Simulation summary

- LaMg2Cu2 [I4/mmm, No. 139]: optB88-vdW E_f -0.17 eV/atom